DFT results

fluorinated monoclinic HfO2(-111) with a surface F density of 18.3 × 10¹⁴ cm⁻², surface F atom (bonded to Hf, and to Al of the adsorbate; 0.1 Å above the adsorbate-free surface's top heavy atom) beside intact adsorbed AlCl3, surface concentration Γ = 0.76 nm⁻² by r2SCAN+rVV10 (remark: the surface is metastable, as it has a lower form; a bond of the surface opens) → length of the F–Hf bond 2.11 angstrom, d(F–Al_ads) 1.77 angstrom